First-principles data

SrCd6Zn2Ag2 (Amm2) by MS-B86bl (remark: doubtful) → energy relative to the composition-weighted average of SrCd6Zn4 and SrCd6Ag4 in their P-6m2 forms 2.607 meV/atom